Calculated properties

Task: estimate the DFT (PBEsol) result for Cu$_3$Ti$_3$O in Fd$\bar{3}$m.
Answer: formation energy per atom -0.91 eV per atom

Q: What does r2SCAN meta-GGA give for MgTi2Nb in P4/mmm?
A: The formation energy per atom is 0.09 eV per atom.

Task: estimate the PET-OMAD-S (machine-learned potential) result for ZrPtCuAl in F-43m.
Answer: formation energy per atom -0.73 eV per atom

Task: estimate the SOGGA result for Al$_2$GaMn in I4/mmm (remark: doubtful: it includes the strain energy of another functional's geometry).
Answer: formation energy per atom -0.17 eV per atom

Task: estimate the r²SCAN+D3(BJ) result for Nb4Se7S in P3m1.
Answer: formation energy per atom -0.99 eV per atom

Task: estimate the r2SCAN meta-GGA result for AuBaO$_2$ in R$\bar{3}$m.
Answer: formation energy per atom -1.52 eV per atom

Q: What does r²SCAN+D3(BJ) give for ordered InSe$_{0.75}$S$_{0.25}$ in P3m1?
A: The formation energy per atom is -0.68 eV per atom.

Q: What does mBEEF give for CuAg in P4/mmm (remark: doubtful: it includes the strain energy of another functional's geometry)?
A: The formation energy per atom is 0.04 eV per atom.